Simulation summary

Task: estimate the HSE06 result for Ti₇GeO₁₆ (Pc, monoclinic).
Answer: computed VBM–CBM gap 3.86 eV